DFT results

With RPBE on r2SCAN geometries, we obtain for Al_W substitutional defect in amorphous W2N (mean over sites) (remark: not checked against measurements; a learned potential made the glass; some hops end in hardly any well; sites were chosen for an easy hop of the host's atom) a Q − Q_self for the vacancy hop, with W as the self-diffusing atom (barrier difference less binding) of -0.84 eV.

With r²SCAN, we obtain for Rh on W's site in amorphous WN (mean over sites) (remark: not checked against measurements; a learned potential made the glass; some hops end in hardly any well; some hops differ from the host atom's; only 2 sites gave a value; sites were chosen for an easy hop of the host's atom) a Q − Q_self for the vacancy hop, with W as the self-diffusing atom (barrier difference less binding) of -0.43 eV.

Calculations on Hf_W substitutional defect in amorphous W64B20N16 (mean over sites) with PBEsol on r2SCAN geometries (remark: not checked against measurements; a learned potential made the glass; some hops end in hardly any well; some hops differ from the host atom's; only 2 sites gave a value; sites were chosen for an easy hop of the host's atom) yield a Q − Q_self for the vacancy hop, with W as the self-diffusing atom (barrier difference less binding) of -0.80 eV.